Simulation summary

AlGaNAs in P3m1, No. 156, neutral lithium interstitial, supercell of 32 atoms; GGA-PBE; largest displacement of a host atom 0.163 angstrom
ordered Ge0.625Si0.375 in P3m1, No. 156, neutral lithium interstitial, supercell of 32 atoms; GGA-PBE; largest displacement of a host atom 0.047 angstrom
C15 Mo2Hf, neutral carbon interstitial, supercell of 24 atoms; GGA-PBEsol; largest displacement of a host atom 0.528 angstrom
lithium thiophosphate in I-42m, No. 121, neutral sulfur-site vacancy, supercell of 32 atoms; r²SCAN; largest displacement of a host atom 0.677 angstrom
HgSiN2 in R3m, No. 160, neutral hydrogen interstitial, supercell of 28 atoms; GGA-PBEsol (remark: doubtful: a reported test of magnetic order or of stability may not show what is said of it); largest displacement of a host atom 1.544 angstrom
zinc silicon nitride in P3m1, No. 156, neutral copper interstitial, supercell of 36 atoms; GGA-PBEsol; largest displacement of a host atom 2.004 angstrom
W2NbSi6 in C2/m, No. 12, neutral oxygen interstitial, supercell of 27 atoms; GGA-PBE; largest displacement of a host atom 0.219 angstrom
LiNbO2 in P63/mmc, neutral H interstitial, under +1% of biaxial strain in the (0001) plane, 32-atom cell; GGA-PBE; largest displacement of a host atom 0.122 angstrom
Zn5CdO6 in P3m1, No. 156, neutral zinc self-interstitial, supercell of 36 atoms; GGA-PBE; largest displacement of a host atom 1.406 angstrom
rock-salt zirconium nitride in Fm-3m, No. 225, neutral carbon interstitial, supercell of 32 atoms; r²SCAN; largest displacement of a host atom 1.372 angstrom
Mo3WS2Se6 in P3m1, No. 156, neutral selenium self-interstitial, supercell of 36 atoms; PBE+D3(BJ); largest displacement of a host atom 1.414 angstrom
Si5C3 in Pm, No. 6, neutral silicon-site vacancy (site 2 of 5), supercell of 32 atoms; GGA-PBEsol; largest displacement of a host atom 0.494 angstrom
SnTaS2 in P63/mmc, No. 194, neutral tantalum self-interstitial, supercell of 32 atoms; GGA-PBEsol; largest displacement of a host atom 1.737 angstrom
LaCuOS in P4/nmm, neutral H interstitial, 32-atom cell; GGA-PBEsol; largest displacement of a host atom 0.205 angstrom
In2NAs in P-4m2, No. 115, neutral arsenic self-interstitial, supercell of 32 atoms; GGA-PBEsol; largest displacement of a host atom 0.890 angstrom
MoSSe in P-6m2, No. 187, neutral sulfur self-interstitial, supercell of 24 atoms; rev-vdW-DF2; largest displacement of a host atom 1.534 angstrom